DFT results

Q: What does transition-state theory on rev-vdW-DF2//r2SCAN+rVV10 give for butanethiol adsorbed on a-SiO2 in the dried state (surface concentration of free OH: 1.4/nm²) with Si sites that are strained and exposed (lateral cell area 1.45 nm², under 10 Pa of gas) (remark: not checked against measurements; one patch of a glass that a learned potential made; the slab has a lower form)?
A: The log10 of the equilibrium fractional coverage by the intact molecule, ignoring reactions (250 °C) is -4.1.

Task: estimate the transition-state theory on r2SCAN+rVV10 result for CF3COOH adsorbed on pristine TiN(100) (lateral cell area 1.16 nm², under 10 Pa of gas) (remark: not checked against measurements).
Answer: log10 of the equilibrium fractional coverage by the intact molecule, ignoring reactions (250 °C) 0.0